Task: estimate the rev-vdW-DF2 result for the elementary step Ir(CH2CHCH2)2* + * → Ir(CH2CHCH2)* + CH2CHCH2* on Ir(211).
Answer: iridium-carbon distance in the activated complex (bond being broken) 2.45 Å, imaginary frequency of the transition state (magnitude, rigid slab) 70 cm^-1, net Bader charge of the adsorbate at the transition state -0.21 e and zero-point energy correction to the forward activation energy -0.03 eV

Task: estimate the HSE06 result for a Ge atom (bonded to 3 Si at 2.39 to 2.40 Å and 1 Ge at 2.45 Å; 7.9 Å into the Si0.75Ge0.25 from the interface) in a stack of SiO2 on unstrained Si0.75Ge0.25(001) (remark: one small model of the interface; the alloy is an ordered stand-in).
Answer: ground-state Ge partial charge from intrinsic atomic orbitals -0.07 e

Q: What does HSE06-D3(BJ)//r2SCAN+rVV10 give for the etch step (*O)3Si(OCH3) + HCl(g) → (*O)2SiCl(OCH3) + *OH (HCl breaking the Si-O back bond) on (101) surface of α-cristobalite SiO2 with a single-silanol density of 4.9 nm⁻² (A_cell = 1.63 nm²) (remark: r2SCAN+rVV10 missed its lab check on barriers)?
A: The barrier height ΔE‡ above the adsorbed pre-reaction complex is 1.67 eV, the saddle-point energy relative to the separated-reactant asymptote is 1.18 eV and the E_a,rev is 0.35 eV.

Q: What does PBE0-D3(BJ)//ωB97X-D3(BJ) give for the gas-phase abstraction Ru(cymene)(tmm) + OH → Ru(cyclo[C(C(CH3)2)CHCHC(CH3)CHCH])(tmm) + H2O (cymene: p-cymene, tmm: trimethylenemethane) (remark: the same calculation in ωB97M-V missed its lab check on transition metals' reaction enthalpies)?
A: The ΔH_rxn at 298 K is -131.2 kJ/mol.

Task: estimate the optB88-vdW//rev-vdW-DF2 result for the reaction Rh(C2H4)2(Cp)* + H* → Rh(C2H4)2* + CpH* on Rh(211) (remark: the same calculation in rev-vdW-DF2 missed its lab check; only an estimate, as no saddle converged).
Answer: E_TS − E_IS, with the reactants adsorbed separately as the initial state 0.78 eV

Q: What does PBEsol + transition-state theory with r2SCAN vibrations give for Al3Li in Pm-3m (0.2 at.% excess Al) (remark: the same calculation in r2SCAN missed its lab check on diffusion in compounds; a lower path may exist)?
A: The Arrhenius activation energy of the Al net-transport diffusion coefficient (not the tracer one) at 300 °C is 1.66 eV, the log₁₀ of the Al diffusivity for net mass transport (not the tracer diffusivity) in cm²/s at 100 °C is -23.5, the log₁₀ of the Al diffusivity for net mass transport (not the tracer diffusivity) in cm²/s at 300 °C is -15.7 and the log₁₀ of the Al diffusivity for net mass transport (not the tracer diffusivity) in cm²/s at 400 °C is -13.5.

Q: What does HSE06 give for Ga on Zn's site next to a vacancy of O in InGaZnO4 in P2/m (with its cations ordered, on the O site with 3 In + 1 Zn neighbours at a mean 2.12 Å, net spin 1 μB at charge +2 and 0 μB at charge +1, in a metastable form at charge +1) (remark: one charge is never the lowest (negative U); the pair isn't bound at some charges; one vibration describes it poorly; such values missed their lab check)?
A: The Huang–Rhys factor S for relaxation in charge state +2 from the geometry of charge state +1 is 47, the effective phonon energy ħΩ in charge state +2, along the +2/+1 configuration coordinate is 29 meV, the Huang–Rhys factor S for relaxation in charge state +1 from the geometry of charge state +2 is 36, the effective phonon energy ħΩ in charge state +1, along the +2/+1 configuration coordinate is 23 meV and the PL band width W(0 K) for hole capture by the +1 state is 0.41 eV.

Q: What does ωB97M-V/SMD//B3LYP-D4 give for the aqueous cleavage of the Zn-O bond of Zn(OH)(H2O)2-OZn(OH)(H2O)2 (a cluster model of an oxide of In, Ga, Zn or Sn, such as IGZO or ITO) by HF2⁻ with NH4⁺ (3 further explicit waters, etchant at 1 mol/L, its parts already together, a path on which the metal first binds the new group) (remark: this method missed its lab check; the change with temperature is unreliable; the metal has fewer neighbors than in many solids, so may react far more easily than its film; the metal may hold too few waters; ωB97M-V's barriers on metals are below measured ones; forms with a further bridge, which can be much lower, were left out)?
A: The Gibbs energy of activation at 80 °C taken as the largest increase from the reactants or any preceding minimum on or off the reaction path is 38.6 kJ/mol and the log10 k (Eyring, per bond, k in s⁻¹, 80 °C, 1 M preassociated etchant) is 7.2.

Task: estimate the HSE06 result for H interstitial in amorphous In-Ga-O (In:Ga = 1:1) (sample #6 (180 atoms), Fermi level at the CBM, relative to ½H2) (remark: a learned potential made the glass; not checked against measurements; includes a lasting rearrangement of the glass).
Answer: lowest formation energy over all sites for a hydroxyl next to two trapped electrons at charge -1 0.38 eV

Q: What does r2SCAN+rVV10 give for vacancy-compensated La-doped Pca2₁ ZrO2, La on 6.25% of cation sites and vacancies on 1.56% of O sites (zero stress, single Zr30La2O63 SQS, lowest-energy unconstrained switching path found, 32 f.u. reversed) (remark: not checked against measurements)?
A: The barrier height for polarization switching is 30.6 meV per formula unit.

Task: estimate the PBEsol result for the band of the bend of GeH bonded to three Ge (2 modes per cell) at the reacting site before the step PH3(g) → PH2* + H* (at two bonded surface atoms (bare Ge and bare Ge)) on Ge(110) covered with hydrogen except at the reacting site (1.4 nm² per periodic cell) (remark: not checked against measurements).
Answer: out-of-plane IR intensity per cell 1.2 km/mol

Q: What does scalar-relativistic LDA give for the argon–cadmium neutral-atom pair in isolation (lowest-energy spin-unrestricted solution found) (remark: unlike r2SCAN's)?
A: The N_α − N_β at R = 0.4 Å is 2.

Task: estimate the DD-PBE0 on HSE06 geometries result for a F-for-O substitution next to a Cu-for-Zn substitution in B4 zinc monoxide (charge +1, spin 1/2, about Cs symmetry, nucleus: Cu with 3 O at 1.87 to 1.90 Å, part of the defect and with the most spin) (remark: not checked against measurements).
Answer: copper-63 quadrupolar coupling constant 66.3 MHz

Q: What does r2SCAN+rVV10 give for BiCl3 adsorbed on the hydroxylated α-Al2O3 (0001) surface (15.3 bridging OH nm⁻²) (intact molecule, surface coverage 0.73 nm^-2)?
A: The adsorption-induced deformation energy of the surface is 1.10 eV, the adsorbate deformation energy is 0.93 eV, the adsorbate-surface interaction energy E_int at the adsorbed geometry is -4.01 eV, the nonlocal vdW term of the adsorption energy is -0.47 eV, the zero-point vibrational energy difference upon adsorption is 0.01 eV and the maximum adsorbate vibrational wavenumber (harmonic approximation) is 251 cm^-1.

Q: What does PBE0-D3(BJ)//ωB97X-D3(BJ) give for gaseous NbOCl⁻ (quartet, anion of: chlorooxoniobium) (remark: the doublet is spin-contaminated, so the true gap may differ much)?
A: The doublet-state electronic energy with respect to the quartet state is 0.37 eV.

Q: What does r2SCAN give for a Sr-for-C substitution in zincblende carborundum (defect charge of +4)?
A: The d(Sr–Si) for the 4 closest Si atoms is 2.69 Å.

Task: estimate the r2SCAN result for moly disilicide in I4/mmm (C11b structure, uniaxial strain perpendicular to (001), in-plane lattice parameters fixed).
Answer: minimum phonon frequency over q-points commensurate with a small supercell at a tensile strain of 9% (excluding acoustic modes at Γ, imaginary given as negative) 2.43 THz

Q: What does scalar-relativistic CCSD(T) give for the hydrogen–nickel neutral-atom pair in isolation (b = 0 trajectory on the lowest electronic state found, as a function of relative translational energy) (remark: not checked against measurements)?
A: The r_min(E = 1 eV) is 0.977 Å, the r_min(E = 3 eV) is 0.909 Å, the r_min(E = 10 eV) is 0.770 Å, the r_min(E = 30 eV) is 0.600 Å, the r_min(E = 100 eV) is 0.4191 Å and the r_min(E = 300 eV) is 0.2812 Å.

Task: estimate the PBEsol on HSE06 geometries result for F on O's site next to N on O's site in bixbyite In2O3 in Ia-3 (charge +1, spin 1/2, about C1 symmetry, nucleus: In with 5 O at 2.13 to 2.26 Å and 1 N at 2.20 Å, 2.2 Å from the atom with the most spin) (remark: the isotropic part lacks core polarization).
Answer: A_iso(¹¹⁵In) -152 MHz and ¹¹⁵In anisotropic HF coupling A_aniso (A∥ = A_iso + 2A_aniso) -2.55 MHz

Q: What does HSE06 (partly with r2SCAN force constants) + T-matrix and Boltzmann transport give for S on a lattice site in diamond (carbon) (charge state q = 0) (remark: the same calculation in r2SCAN missed its lab check; from a small supercell, whose images affect the defect strongly; the force constants are rough)?
A: The lattice thermal conductivity at 300 K for a defect concentration of 1 × 10¹⁷ cm⁻³ is 2580 W m-1 K-1, the lattice thermal conductivity κ_L (300 K, 1e18 defects/cm³) is 2320 W m-1 K-1, the phononic thermal conductivity at 300 K with 1 × 10¹⁹ defects per cubic centimetre is 1440 W m-1 K-1 and the phonon thermal conductivity at 300 K and a defect density of 1 × 10²⁰ cm⁻³ is 520 W m-1 K-1.

Task: estimate the PBEsol + Boltzmann transport with a constant mean free path result for Lu3Cu4Si4 in Immm (structure optimized with r2SCAN, axes chosen so that c > b > a) (remark: the same calculation in r2SCAN missed its lab check; a component's sign depends on the scattering that is assumed; so anisotropic that a polycrystal's value can lie far from the mean).
Answer: ordinary low-field Hall coefficient R_H for B ∥ a at 295 K (negative for electrons) 9.10 ×10⁻¹⁰ m³/C, ordinary Hall coefficient R_0 at 295 K in a weak field parallel to b (negative for electron-like carriers) 3.15 ×10⁻¹⁰ m³/C, ordinary weak-field Hall coefficient at 295 K with the field along the c axis (negative for electron-like carriers) 12.5 ×10⁻¹⁰ m³/C and ordinary Hall coefficient R_0 in the weak-field limit at 295 K, averaged over directions (negative for electron-like carriers) 8.24 ×10⁻¹⁰ m³/C

Task: estimate the HSE06 on r2SCAN geometries result for an In atom (bonded to 6 O; 3.20 Å from the defect) at interstitial H (charge -1; as H on metal; nearest metals In at 2.0 Å, In at 2.0 Å, In at 2.7 Å, In at 3.1 Å and In at 3.2 Å) in amorphous In-Zn oxide (In:Zn = 5:1) (remark: such values missed their lab check, which had only other elements; a learned potential made the glass; usually not the lowest form at this charge; includes a lasting rearrangement of the glass).
Answer: ¹¹⁵In nuclear quadrupole coupling constant (C_Q) 249 MHz

Task: estimate the LC-ωPBE-D3(BJ)/SMD//B3LYP-D4 result for the aqueous cleavage of the B-O bond of [B(OH)2F-OSiH3]⁻ (a cluster model of borosilicate glass) by acid hydrolysis with H3O⁺ (3 extra explicit H2O, [etchant] = 1 M, dissociative mechanism) (remark: this method missed its lab check).
Answer: relative Gibbs energy of the pre-reactive complex (25 °C, separated reactants as zero) -5.8 kJ/mol, Gibbs energy of the first transition state relative to the separated reactants (B-O breaks, 25 °C) 32.4 kJ/mol, relative Gibbs free energy of the intermediate at 25 °C (bond broken and not replaced, separated reactants = 0) 9.6 kJ/mol, ΔG_TS2 relative to the free reactants (B-O bond forming, T = 25 °C) 32.1 kJ/mol and ΔG_PC relative to isolated reactants (T = 25 °C) 7.8 kJ/mol

Q: What does rev-vdW-DF2 give for SiH2OCH(CH3)2/C54-TiSi2(131) (Si/Ti-terminated, axis convention a < b < c) (remark: this method missed its lab check)?
A: The E_form using CH4, H2O, SiH4 and H2 gases as references is -0.76 eV.

Task: estimate the LAK + defect scattering theory result for a W-for-Rh substitution in rhodium aluminide in Pm-3m (remark: not checked against measurements).
Answer: dilute-limit defect resistivity per at.% 18.4 μΩ cm per at.%

Task: estimate the scalar-relativistic PBE0 result for the arsenic–bismuth neutral-atom pair in isolation (lowest-energy electronic solution found, classical scattering integral over the repulsive part of the pair potential, energy as E_CM) (remark: not checked against measurements).
Answer: transport cross section at 100 eV 5.14 Å², transport cross section at 300 eV 3.32 Å², transport cross section at 1000 eV 1.90 Å² and transport cross section at 3000 eV 1.04 Å²

Q: What does r2SCAN ΔSCF on r2SCAN+rVV10 geometries give for a C atom (in C4H10AlO; bonded to 3 H and C; 3.7 Å above the adsorbate-free surface's top heavy atom) of reacted AlMe2(OiPr) (split into C4H10AlO (on Mo) and CH3 (on Mo)) on Mo(110) (clean surface) (adsorbate coverage of 0.89 per nm²) (remark: not checked against measurements; other products may be lower)?
A: The core-level C 1s binding-energy shift (relative to C bonded to 3 H and C in gaseous AlMe2(OiPr), after adding the adsorbate-free surface's work function) is -0.45 eV, the initial-state part of the C 1s shift (relative to C bonded to 3 H and C in gaseous AlMe2(OiPr), after adding the adsorbate-free surface's work function) is 1.53 eV and the final-state (screening) part of the C 1s shift (relative to C bonded to 3 H and C in gaseous AlMe2(OiPr), after adding the adsorbate-free surface's work function) is -1.98 eV.

Task: estimate the r2SCAN result for an asymmetric 59° GB with boundary planes (-9 3 4) and (7 -1 -16) in WSi2 with the C11b structure (remark: a lower structure may exist).
Answer: site-to-nucleus distance of the largest interstitial site 2.22 Å

Task: estimate the B2GP-PLYP-D3(BJ)//ωB97X-D3(BJ) result for gaseous Cr(CO)2 (name: dicarbonylchromium).
Answer: vertical ionization energy 5.51 eV

Task: estimate the ωB97M-V/SMD//B3LYP-D4 result for the Si(NH2)F2-N(SiH3)2 + H2O reaction in aqueous solution (Si–N cleavage, silicon nitride cluster model) (associative reaction in pure water with 3 more waters included explicitly) (remark: this method missed its lab check; probably overstates the barrier, as another protonated group would leave first; ωB97M-V's Si-N barriers are far below those from measured etch rates).
Answer: ΔG‡ at 25 °C (maximum rise in G from the reactants or any prior minimum) 51.2 kJ/mol and decadic logarithm of the Eyring–Polanyi rate per bond in s⁻¹ at 25 °C in neat water 3.8

Q: What does scalar-relativistic r2SCAN give for the vanadium–tungsten neutral-atom pair in isolation (lowest-energy electronic solution found)?
A: The highest occupied molecular orbital energy at a separation of 1.3 Å is -3.34 eV, the highest occupied molecular orbital energy at a separation of 1.4 Å is -3.60 eV, the highest occupied molecular orbital energy at a separation of 1.5 Å is -3.85 eV, the highest occupied molecular orbital energy at a separation of 1.6 Å is -3.52 eV, the highest occupied molecular orbital energy at a separation of 1.8 Å is -4.13 eV and the highest occupied molecular orbital energy at a separation of 2 Å is -3.90 eV.

Q: What does scalar-relativistic MP2 give for the fluorine–tungsten neutral-atom pair in isolation (b = 0 trajectory on the lowest electronic state found, as a function of relative translational energy) (remark: not checked against measurements; lacks spin-orbit coupling, which matters here)?
A: The r_min(E = 1 eV) is 1.409 Å, the r_min(E = 3 eV) is 1.363 Å, the r_min(E = 10 eV) is 1.256 Å, the r_min(E = 30 eV) is 1.101 Å and the r_min(E = 100 eV) is 0.888 Å.